Computed values

monoclinic Sb3GaSe4Te2 (Cm, monoclinic), sheet, 1-layer-thick film; r²SCAN+D4 (remark: doubtful); ionization potential: 4.6 eV
monoclinic Cu6Zn(100) slab (C2/m, monoclinic), t_film = 15.4 Å; DFT (PBEsol); work function: 4.7 eV
CdCl2 (cadmium dichloride), sheet, at an in-plane biaxial strain of +0.8%; DFT (PBEsol); lattice constant a: 3.846 Å; height between the outermost atoms: 2.842 Å
Co2Si-type dinickel germanide(001) slab, t_film = 14.5 Å; DFT-LDA (remark: doubtful: it includes the strain energy of another functional's geometry); surface energy: 2.4 J/m²
rhombohedral B2CTe (R3m, rhombohedral), point defect As_Te, 25% As doping; rev-vdW-DF2 (remark: doubtful); lattice constant c: 18.28 Å
orthorhombic SnO (tin(II) oxide) (Pmn21, orthorhombic), sheet, 1-layer-thick film; DFT-LDA; ionization potential: 5.7 eV [lab value: SnO (P4/nmm): ionisation energy 4.65 eV (film, p-type, measured in air, photoelectron spectroscopy in air)]
trigonal NbVC(11-20) slab (P3m1, trigonal), t_film = 4.5 Å; DFT (PBEsol); work function: 3.6 eV
monoclinic Bi2Sb2STe5 (Cm, monoclinic), point defect Mg_Sb (site 1 of 2), site fraction 1/6; PBE+D3(BJ); lattice constant a: 7.334 Å; lattice constant b: 4.244 Å; lattice constant c: 19.72 Å; mean distance from the doped site to its 6 nearest neighbours: 2.969 Å; change in volume per atom: -1.319 %